A neutral Al vacancy (VAl) (site 2 of 3) in TiRu6Al5 in No. 139 (24-atom simulation cell, with respect to the elemental phases) was studied in vdW-DF-cx (remark: doubtful: it includes the strain energy of another functional's geometry), where its energy of formation equals 4.52 eV.

Within LDA, AlIn2GaSe2S2 in Cm (remark: doubtful: it relaxed to a cell whose proportions differ from the given one's by over 8%) is found to have a V/N of 21.9 Å^3/atom.

Within GGA-PBEsol, a S-for-N substitution (SN) in Sr3MnN3 in No. 176 (1 out of 12) is found to have a substitution energy of -0.46 eV.

Within HSE, the (110) Ba2MgSeO6 surface in No. 225 (8.4 Å thick film) is found to have an E_surf of 1.12 J m-2.